Computed values

bare Cu(111) surface, reaction Ru(EtCp)2 → C14H17Ru* + H* (by C-H scission; Ru(EtCp)2 = bis(ethylcyclopentadienyl)ruthenium) at a full inhibitor layer of butanethiol (bound by BuSH → C4H9S* + ½ H2; 6.1 per nm²), less one molecule per cell,, 1.48 nm² supercell, gas pressure 10 Pa / transition-state theory on optB88-vdW//r²SCAN+rVV10 (remark: not checked against measurements; an unconfirmed saddle; with estimated vibrations) / Arrhenius activation energy Ea with the adsorbed state as initial state, T = 250 °C: 2.40 eV / decadic logarithm of the rate coefficient in s⁻¹ for reaction out of the adsorbed state at 250 °C: -9.3 / decadic logarithm of the reverse reaction rate constant, k in s⁻¹, at 250 °C: 7.9 / log10 of the reaction probability per surface collision at 250 °C: -18.7
amorphous SiO2 surface with an OH density of 4.1 nm⁻², reaction O-H* + MoO2Br2 → O-MoO2Br* + HBr at a full inhibitor layer of acetic acid (bound by AcOH + OH* → C2H3O2* + H2O; 3.4 per nm²), less one molecule per cell,, 1.45 nm² supercell, gas pressure 10 Pa / transition-state theory on optB88-vdW//r²SCAN+rVV10 (remark: not checked against measurements; one patch of a glass that a learned potential made; the slab has a lower form; with estimated vibrations) / Arrhenius activation energy Ea with the adsorbed state as initial state, T = 400 °C: 0.83 eV / decadic logarithm of the rate coefficient in s⁻¹ for reaction out of the adsorbed state at 400 °C: 7.0 / decadic logarithm of the reverse reaction rate constant, k in s⁻¹, at 400 °C: 9.5 / Ea for desorption of the gaseous product (Arrhenius, 400 °C): 0.30 eV / log10 of the first-order rate constant for desorption of the gaseous product in s⁻¹ at 400 °C: 12.5 / log10 of the reaction probability per surface collision at 400 °C: -4.3
bare Mo(110), reaction Mo(CO)6 → Mo(CO)5* + CO* at a full inhibitor layer of aniline (bound by aniline → C6H6N* + ½ H2; 2.6 per nm²), 1.54 nm² cell, gas at 10 Pa / transition-state theory on rev-vdW-DF2//r²SCAN+rVV10 (remark: not checked against measurements; with estimated vibrations) / Arrhenius activation energy Ea with the adsorbed state as initial state, T = 250 °C: 1.30 eV / decadic logarithm of the rate coefficient in s⁻¹ for reaction out of the adsorbed state at 250 °C: -3.6 / decadic logarithm of the reverse reaction rate constant, k in s⁻¹, at 250 °C: -2.6 / log10 of the reaction probability per surface collision at 250 °C: -17.0
amorphous Si3N4 surface with 4.3 NH2 nm⁻² and 4.3 NH nm⁻², reaction [C5H7O2]* + Ru(cymene)(chd) → [C5H7O2]Ru(cymene)* + chd (Ru(cymene)(chd) = (1,3-cyclohexadiene)(p-cymene)ruthenium) at a full inhibitor layer of acetylacetone (enol) (bound by Hacac + NH2* → C5H7O2* + NH3; 3.4 per nm²), less one molecule per cell,, 1.16 nm² supercell, gas pressure 10 Pa / transition-state theory on HSE06-D3(BJ)//r²SCAN+rVV10 (remark: not checked against measurements; crowded by its periodic images; from a constrained structure, not a true saddle; its edge-sharing tetrahedra may be unusually reactive; one patch of a glass that a learned potential made; the products lie above the transition state; the slab has a lower form; with estimated vibrations) / Arrhenius activation energy Ea with the adsorbed state as initial state, T = 250 °C: 2.87 eV / decadic logarithm of the rate coefficient in s⁻¹ for reaction out of the adsorbed state at 250 °C: -13.5
bare Ru(0001) surface, reaction HfCp(NMe2)3 → C11H22HfN3* + H* (by C-H scission; HfCp(NMe2)3 = (cyclopentadienyl)tris(dimethylamido)hafnium) at a full inhibitor layer of aniline (bound by aniline → C6H6N* + ½ H2; 1.9 per nm²), less one molecule per cell,, 1.57 nm² supercell, gas pressure 10 Pa / transition-state theory on optB88-vdW//r²SCAN+rVV10 (remark: not checked against measurements; with estimated vibrations) / Arrhenius activation energy Ea with the adsorbed state as initial state, T = 250 °C: 0.54 eV / decadic logarithm of the rate coefficient in s⁻¹ for reaction out of the adsorbed state at 250 °C: 7.9 / decadic logarithm of the reverse reaction rate constant, k in s⁻¹, at 250 °C: 3.5 / log10 of the reaction probability per surface collision at 250 °C: 0.0
a-WO3 with 4.1 OH/nm² (W native oxide model), reaction [C4H12NSi]H* + MoCl5 → [C4H12NSi]MoCl4* + HCl at a full inhibitor layer of bis(dimethylamino)dimethylsilane (bound by SiMe2(NMe2)2 + 2 H* → SiC4H13N* + C2H7N; 2.0 per nm²), 1.46 nm² supercell, gas pressure 10 Pa / transition-state theory on r²SCAN+rVV10 (remark: not checked against measurements; one patch of a glass that a learned potential made; other bonds change too; the reference layer relaxed to a lower form; with estimated vibrations) / Arrhenius activation energy Ea with the adsorbed state as initial state, T = 400 °C: 0.17 eV / log10 of the pre-exponential factor for the reaction from the adsorbed state in s⁻¹ at 400 °C: 12.7 / decadic logarithm of the rate coefficient in s⁻¹ for reaction out of the adsorbed state at 400 °C: 11.4 / log10 of the reaction probability per surface collision at 400 °C: -1.2
bare W(110) surface, reaction HfCp(NMe2)3 → C11H22HfN3* + H* (by C-H scission; HfCp(NMe2)3 = (cyclopentadienyl)tris(dimethylamido)hafnium) at a full inhibitor layer of butylamine (bound by BuNH2 → C4H10N* + ½ H2; 6.1 per nm²), less one molecule per cell,, 1.48 nm² supercell, gas pressure 10 Pa / transition-state theory on rev-vdW-DF2//r²SCAN+rVV10 (remark: not checked against measurements; from a constrained structure, not a true saddle; the inhibitors move aside, over an unknown barrier; with estimated vibrations) / Arrhenius activation energy Ea with the adsorbed state as initial state, T = 250 °C: 5.67 eV / decadic logarithm of the rate coefficient in s⁻¹ for reaction out of the adsorbed state at 250 °C: -46.4 / log10 of the reaction probability per surface collision at 250 °C: -60.6
amorphous Ta2O5 surface with an OH density of 4.7 nm⁻², reaction [C4H9O3P]H* + MoO2Cl2 → [C4H9O3P]MoO2Cl* + HCl at a full inhibitor layer of butylphosphonic acid (bound by BuPO3H2 + OH* → PC4H10O3* + H2O; 4.7 per nm²), 1.27 nm² supercell, gas pressure 10 Pa / transition-state theory on optB88-vdW//r²SCAN+rVV10 (remark: not checked against measurements; one patch of a glass that a learned potential made; the slab has a lower form; with estimated vibrations) / Arrhenius activation energy Ea with the adsorbed state as initial state, T = 400 °C: 1.11 eV / decadic logarithm of the rate coefficient in s⁻¹ for reaction out of the adsorbed state at 400 °C: 4.3 / decadic logarithm of the reverse reaction rate constant, k in s⁻¹, at 400 °C: 12.5 / log10 of the reaction probability per surface collision at 400 °C: -8.6